Q: What does r2SCAN+rVV10 give for polar orthorhombic HfO$_2$ (space group Pca2_1) with compensating V_O on 3.12% of O sites and Y on 12.5% of cation sites, the dopants filling adjacent cation planes normal to the b axis in turn (stress-free, Hf28Y4O62 cell) (remark: not checked against measurements)?
A: The K$_{VRH}$ is 211 GPa and the Hill shear modulus, G$_H$ is 100 GPa.

Task: estimate the DD-PBE0 on HSE06 geometries result for C on O's site next to La on Al's site in alpha-Al2O3 in R-3c (charge -1, spin 1/2, about C1 symmetry, nucleus: Al with 5 O at 1.88 to 2.06 Å and 1 C at 1.89 Å, 1.89 Å from the atom with the most spin) (remark: the isotropic part lacks core polarization).
Answer: isotropic ²⁷Al HFCC -40.3 MHz and ²⁷Al anisotropic hyperfine constant b (A∥ = a + 2b) 1.87 MHz

Q: What does r2SCAN meta-GGA give for a freestanding 0.87-nm-thick (111)-oriented thin film of titanium disilicide in Fddd, orthorhombic (with a the shortest axis and c the longest, 14 atomic layers, both faces Si-terminated and cut 0.28 Å above the next Si layer, with 4.4 H atoms/nm² adsorbed in an ordered layer on the top face, 300 K, current along [1-10], by projection on atomic spheres)?
A: The layer-resolved ballistic conductance fraction (layer 12 from the top, Si plane) is 3.9 %, the layer-resolved ballistic conductance fraction (layer 13 from the top, Si plane) is 4.5 % and the layer-resolved ballistic conductance fraction (layer 14 from the top, Si plane) is 3.6 %.

Task: estimate the harmonic transition-state theory on RPBE//rev-vdW-DF2 result for the reaction Al(CH3)Cl* → Al(CH3)* + Cl* on Al/Cu-terminated θ-CuAl2(101).
Answer: log10 of the rate constant of the forward reaction in s⁻¹ at 200 °C 9.0, log10 of the rate constant of the forward reaction in s⁻¹ at 300 °C 9.5, log10 of the rate constant of the forward reaction in s⁻¹ at 400 °C 9.8 and log10 of the backward rate constant in site⁻¹ s⁻¹ at 300 °C and unit coverages 8.7

Task: estimate the r2SCAN+rVV10 result for the ligand transfer F* + SiHCl(CH3)2 → Cl* + SiHF(CH3)2, which hands Cl to a top Hf atom (originally bonded to 6 F) on HfOF$_2$ in amorphous form (1.39 nm² cell) (remark: this method missed its lab check on barriers; a higher saddle may lie on the way; one site of one small amorphous model; the barrier may be largely the molecule's release from another site).
Answer: barrier height measured from the adsorbed state 1.03 eV, apparent activation barrier relative to the separated reactants 0.04 eV and reverse activation barrier relative to the adsorbed products 0.85 eV

Q: What does r2SCAN meta-GGA give for a Ga atom (bonded to 5 O; to 4 O without the defect; 3.91 Å from the defect) at interstitial H (charge -1; as a hydroxyl; nearest metals Ga at 2.4 Å, Zn at 2.5 Å, Ga at 2.7 Å, Zn at 2.8 Å and Ga at 2.9 Å) in non-crystalline Ga-Zn oxide of metal composition Ga:Zn = 2:1 (remark: not checked against measurements; a learned potential made the glass; metals trap two of the electrons; includes a lasting rearrangement of the glass; without the cell's charged background, about 0.2 eV higher per unit of positive charge; with the core hole its sign may differ)?
A: The initial-state gallium 1s core-electron binding energy minus its mean value in the film without defects is -0.05 eV and the defect-induced initial-state shift in the Ga 1s binding energy of the same atom is -0.01 eV.

Task: estimate the ωB97M-V/SMD//B3LYP-D4 result for the Si-C bond-breaking step in wet etching of low-k SiCOH (modeled by the Si(OH)$_3$-CH$_3$ cluster) by aqueous HF$_2$⁻ (no further explicit waters, etchant at 1 mol/L, associative path) (remark: this method missed its lab check; with so few waters the separated reactants lie too high, so the etchant seems too reactive).
Answer: ΔE$_{elec}$ of the reactant complex vs. separated reactants -43.9 kJ mol⁻¹, electronic energy of TS1 (Si–F bond formation) relative to the isolated reactants 8.4 kJ mol⁻¹, ΔE$_{el}$(separated reactants → intermediate adduct) -22.8 kJ mol⁻¹, electronic energy ΔE$_{el}$ of the second TS (H transfer with rupture of the Si–C bond) referenced to the infinitely separated reactants 90.8 kJ mol⁻¹ and ΔE$_{el}$(separated reactants → product complex) -163.2 kJ mol⁻¹

Q: What does r2SCAN meta-GGA give for an O atom (bonded to 2 In and 2 Zn; 3.19 Å from the defect) at an O vacancy (charge 0; the missing O was bonded to 1 In, 1 Ga and 1 Zn; nearest metals Ga at 1.7 Å, Zn at 1.9 Å, In at 2.4 Å, Zn at 3.0 Å and Zn at 3.5 Å) in amorphous InGaZnO_x (In/Ga/Zn molar ratio 4/2/3) (remark: such values missed their lab check; a learned potential made the glass)?
A: The electric quadrupole coupling constant C_Q of the O-17 nucleus is -2.52 MHz and the quadrupolar asymmetry is 0.15.

Task: estimate the DD-PBE0 on HSE06 geometries result for the vacancy–P complex (VSi–PSi) in zircon-type hafnium silicate (charge 0, spin 1/2, about C1 symmetry, nucleus: Si with 4 O at 1.62 to 1.63 Å, 2.9 Å from the atom with the most spin).
Answer: site spin magnetisation (Voronoi-cell integration) 0.000 electrons

Q: What does PBE0-D3(BJ)/SMD//B3LYP-D4 give for the aqueous SiF$_3$-OSi(OH)F$_2$ + HF$_2$⁻ reaction (Si–O cleavage, SiO$_2$ cluster model) (3 further explicit waters, etchant at 1 mol/L, associative path) (remark: this method missed its lab check)?
A: The free energy of intermediate 1 (adduct) at 25 °C with respect to the separated reactants is -44.6 kJ mol⁻¹.

Q: What does optB88-vdW//rev-vdW-DF2 give for the reaction Pt(CH3)3(Cp)* → Pt(CH3)3* + (Cp)* on Si-terminated PtSi(011) (axes b < a < c) precovered with 17.7 Pt per nm² (1.58 nm² cell) (remark: the same calculation in rev-vdW-DF2 missed its lab check on clean surfaces' barriers; the barrier may be far too high, as the path may not begin at the reactant's lowest pose; the surface itself rearranges; the clean surface's value is doubtful; it binds differently on the clean surface)?
A: The E$_{TS}$(covered) − E$_{TS}$(clean), both relative to the gas phase is -1.37 eV.

Task: estimate the r2SCAN meta-GGA result for an O atom (bonded to 1 In and 2 Zn; 3.76 Å from the defect) at an O vacancy (charge 0; the missing O was bonded to 5 Zn; nearest metals Zn at 1.7 Å, Zn at 1.8 Å, Zn at 2.0 Å, Zn at 2.1 Å and Zn at 2.5 Å) in non-crystalline In-Zn oxide of metal composition In:Zn = 1:2 (remark: such values missed their lab check; a learned potential made the glass; it may ionize in a larger cell).
Answer: electric quadrupole coupling constant C_Q of the O-17 nucleus 4.15 MHz and quadrupolar asymmetry 0.72

Task: estimate the r2SCAN meta-GGA result for an O atom (bonded to 1 In and 2 Ga; 2.83 Å from the defect) at an O vacancy (charge +2; the missing O was bonded to 3 Ga and 1 Zn; nearest metals Ga at 2.1 Å, Ga at 2.3 Å, Ga at 2.3 Å, Zn at 2.4 Å and Ga at 3.0 Å) in amorphous In-Ga-Zn oxide (In:Ga:Zn = 1:3:2) (remark: not checked against measurements; a learned potential made the glass; without the cell's charged background, about 0.2 eV higher per unit of positive charge; with the core hole its sign may differ).
Answer: initial-state oxygen 1s core-electron binding energy minus its mean value in the film without defects 0.58 eV and defect-induced initial-state shift in the O 1s binding energy of the same atom 0.33 eV

Task: estimate the RPBE//r2SCAN+rVV10 result for the reaction Al-N-H* + BCl3 → Al-N-BCl2* + HCl (next cycle's ligand exchange; following N-H* + AlMe3 → N-AlMe2* + CH4 and then N-AlMe2* + NH3 → N-AlMe(NH2)* + CH4 and then N-AlMe(NH2)* + NH3 → N-Al(NH2)2* + CH4; the grafted Al is bonded to one N and two NH2 of the surface) on (0001) surface of β-Si$_3$N$_4$ covered with NH$_2$ (6.0 nm⁻²) and NH (6.0 nm⁻²) (1.50 nm² cell) (remark: not checked against measurements).
Answer: ΔE$_{ads}$ of the pre-reaction complex (negative when bound) -1.20 eV, ΔE$_{rxn}$ (separated reactants → separated products) -0.53 eV, reaction energy ΔE at the best site sampled, with reactants and products at infinite separation -0.62 eV, reaction energy ΔE$_r$ before product desorption, referenced to the separated reactants -0.42 eV and desorption energy E$_{des}$ of the gaseous product -0.10 eV

Q: What does PBEsol + non-self-consistent spin-orbit coupling on rescaled r2SCAN geometries give for hafnium disilicide in Cmcm, orthorhombic (remark: not checked against measurements)?
A: The bulk ballistic conductance per unit area along [1$\bar{1}$0] at 300 K is 0.253 ×10¹⁵ S/m².

Task: estimate the r2SCAN meta-GGA result for an α-In2Se3-type monolayer of AlInSeTe2 (Te-Al-Se-In-Te from the bottom) (relaxed from a polar start, fourfold metal below and sixfold above) (remark: not checked against measurements).
Answer: VBM energy with the top-side vacuum level set to zero -5.661 eV and vacuum-aligned CBM (top-side vacuum reference) -4.560 eV